gaseous AlCl2(OH2), name: aquadichloroaluminium | ωB97M-V//ωB97X-D3(BJ) | Al 3s share of the extra electron's orbital in the fragmented anion 54 % | Cl 3p share of the extra electron's orbital in the fragmented anion 23 % | Al 3p share of the extra electron's orbital in the fragmented anion 18 % | share of the extra electron's orbital in the fragmented anion that lies outside the free atoms' occupied shells 4 % | root-mean-square radius of the extra electron's orbital in the fragmented anion 2.0 Å